Calculated properties

r²SCAN predicts that the (0 0 1) surface of AsSc₂Te₃Y (P2₁/m) (remark: on (001), O next to Y, H to Te and Y, at a higher saddle than the lowest, with the bond at 1.69 Å) has a TS energy for H₂O bond scission calculated with the r2SCAN meta-GGA of 0.145 eV.

r²SCAN gives the (0 1 0) surface of intermetallic Ti₄TaIr (C2/m) (remark: on (010), O next to Ti, H to Ir and Ti) a TS energy for H₂O bond scission calculated with the r2SCAN meta-GGA of -0.999 eV.

r²SCAN gives the (021) surface of Fe6Ge5 (C2/m) (remark: on (021), O next to Fe, H to Ge, at a higher saddle than the lowest, with the bond at 1.55 Å) a TS energy for H₂O bond scission calculated with the r2SCAN meta-GGA of 0.709 eV.